First-principles data

Q: What does r²SCAN give for FeHf₃ [Pnma] (remark: doubtful)?
A: The d_min(Fe–any atom) is 2.453 Å.